- Al2In4P3Sb2As [No. 146], -2.25% biaxial strain parallel to (10-10), zero out-of-plane strain: HSE calculated band gap 0.58 eV
- CdAg2GeTe3S [No. 8], ordered Cm structure with 50% unlike-atom pairs: TPSSh (remark: doubtful: it includes the strain energy of another functional's geometry) energy relative to the P1 order with 67% unlike pairs 5.037 meV/atom
- Sc2Si4O11 [No. 2]: rev-vdW-DF2 volume 14.6 Å³ per atom
- indium manganese vanadium fluoride (InMnVF6) [No. 149], -1.2% [11-20] uniaxial strain: rMS-RPBEl largest spin moment on one atom 4.615 μB
- lead cadmium sulfide (Pb3Cd2S5) [No. 139], ε_biax = -0.75% in the (100) plane: PET-OMat-S (machine-learned potential) volume 24.6 Å³ per atom
- HfZr4In [P4/mmm]: LDA energy of formation -0.12 eV per atom
- cesium rhodium sulfide (CsRhS2) [No. 160]: PET-OMAD-S (machine-learned potential) bulk modulus 69 GPa
- intermetallic Ta3Co [No. 63], cell parameters taken from Ta3Rh: GAM density of states within about 0.2 eV of the Fermi level 0.946 states/eV per atom, spin polarisation near the Fermi level 18.43 %, largest spin moment on one atom 1.491 μB
- lithium aluminum boride (LiAl2B6) [No. 191]: AM05 density of states within about 0.2 eV of the Fermi level 0.167 states/eV per atom
- PCl5 [No. 129]: LDA mean electron mass 0.55 electron masses
- strontium boride (SrB6) [No. 221]: rSCAN (remark: doubtful: it includes the strain energy of another functional's geometry) energy of formation -0.52 eV per atom [observed: formation enthalpy -50.4 kcal/mol (298 K)]
- intermetallic Mn4Co3Pt [No. 123]: GGA-PBEsol density of states within about 0.2 eV of the Fermi level 0.764 states/eV per atom, spin polarisation near the Fermi level 76.66 %, largest spin moment on one atom 3.293 μB, orbital moment of the most magnetic element 0.018 μB, shear modulus (Hill average) 104.5 GPa, Young's modulus (Hill average) 269.2 GPa